AsNbO4 (Pnna) was studied in GGA-PBEsol, where its calculated direct band gap equals 2.727 eV.
Within PBE0, CuScOTe (Pmm2) (remark: doubtful: the step to a band edge, which was taken from another method's bands, may not hold here) is found to have a calculated direct band gap of 1.072 eV.